When the Hf₂C(0001) surface (R3̄m) is calculated with r²SCAN+D4, the workfunction is 4.61 eV.
We ran r2SCAN meta-GGA on the (0001) surface of Fe4CoGe2 (R-3m) and found that its workfunction is 4.17 eV.
We ran r2SCAN meta-GGA on the Ta₂W₃Si₁₀(201̄) surface (C2/m) and found that its workfunction is 4.39 eV.
We ran r2SCAN meta-GGA on the Mn₃Ni₂Zn(102) surface (P4/mmm) and found that its workfunction is 4.20 eV.
When the Zr₃B₃N(0001) surface (R3̄m) is calculated with r2SCAN meta-GGA, the workfunction is 4.58 eV.
We ran r²SCAN+rVV10 on the (010) surface of Ir2GeTe (Pmc21) and found that its workfunction is 4.45 eV.
We ran r2SCAN meta-GGA on the CaAuSn(100) surface (F4̄3m) and found that its workfunction is 3.82 eV.
When the Hf₂TiPt₃Zn₃(021) surface (Cmcm) is calculated with r2SCAN meta-GGA, the workfunction is 3.91 eV.
When the Ge₅P₆(201) surface (C2/m) is calculated with r2SCAN meta-GGA, the workfunction is 5.24 eV.
We ran r2SCAN meta-GGA on the (110) surface of TaZn2Ga (P4/mmm) and found that its workfunction is 4.17 eV.
When the (105) surface of NiCu2Al6 (I4/mmm) (no spin) is calculated with r2SCAN meta-GGA, the workfunction is 4.28 eV.
We ran r2SCAN meta-GGA on the (107) surface of WMo2Tc3Al (P4/mmm) and found that its workfunction is 4.73 eV.